Simulation summary

## La2NiIr3Ga4 (space group P-4m2, tetragonal)
r²SCAN results
elastic modulus c11: 174 GPa
elastic modulus c12: 99.3 GPa
elastic modulus c13: 123 GPa
elastic modulus c33: 178 GPa
elastic modulus c44: 40.6 GPa
elastic modulus c66: 20.9 GPa